Simulation summary

At the DFT (PBEsol) level, KCd2BO3F2 (space group R32, No. 155) shows a softest optical mode frequency at q = 0 (negative if unstable) of -80.06 cm-1, a relative permittivity ε_r (electronic contribution, averaged over directions) of 2.386, a mean long-wavelength refractive index of 1.545 and a birefringence n_∥ − n_⊥ relative to the optic axis of -0.108.